DFT results

## RbSmMo2O8 in Pbcn, Sm on Rb's site, in the growth that favours it most
r2SCAN with HSE06 band edges results
remark: further charges may be stable
defect formation energy of the +2 charge state for EF at the valence band edge: -5.90 eV
defect formation energy of the +1 charge state for EF at the valence band edge: -1.67 eV
defect formation energy of the 0 charge state for EF at the valence band edge: 2.80 eV
defect formation energy of the -1 charge state for EF at the valence band edge: 7.20 eV
defect formation energy of the -2 charge state for EF at the valence band edge: 11.73 eV

## (100)-oriented cubic BiRhS surface in P213, BiS termination above Rh
r2SCAN results
perpendicular relaxation of the outermost sulfur atoms away from the slab's central plane: -0.17 Å
perpendicular relaxation of the outermost bismuth atoms away from the slab's central plane: 0.04 Å

## (10-10)-oriented hexagonal Sc3ZnAl3Ge2 surface in P-62m, Sc termination above Ge
r2SCAN results
direction-averaged surface stress (tensile positive): 1.1 N/m

## HfZrO4 in Pc, Sr on Hf's site next to W on Hf's site, an ordered alloy
HSE06 results
remark: some electrons of Sr_Hf–W_Hf(-5) may be the host's own; Sr_Hf–W_Hf(-5) may not be converged
net spin moment at charge -5: 1 μB